Calculated properties

r²SCAN ΔSCF on r²SCAN+rVV10 geometries predicts that a surface Ti atom (bonded to H and 5 N; 0.1 Å below the adsorbate-free surface's top heavy atom; one of 2 alike) beside intact adsorbed Si2H6 on bare (100) face of TiN (coverage = 0.86/nm2) (remark: its lab check passed, but had no case like this) has a core-level Ti 2p3/2 binding-energy shift (relative to the substrate's own line) of 0.08 eV, an initial-state part of the Ti 2p3/2 shift (relative to the substrate's own line) of 0.15 eV and a final-state (screening) part of the Ti 2p3/2 shift (relative to the substrate's own line) of -0.07 eV.

PBEsol ΔSCF on r²SCAN+rVV10 geometries gives a surface Ti atom (bonded to H and 8 Si, and to C of the adsorbate; level with the adsorbate-free surface's top heavy atom) beside reacted Pt(MeCp)Me3 (split into C3H9Pt (on Si and Ti) and C6H7 (on Ti)) on pristine C54 TiSi$_2$(001) (coverage = 0.64/nm2) (remark: its lab check passed, but had no case like this; the thin slab distorts; the surface is metastable, as it has a lower form; other products may be lower) a core-level Ti 2p3/2 binding-energy shift (relative to the substrate's own line) of 0.69 eV.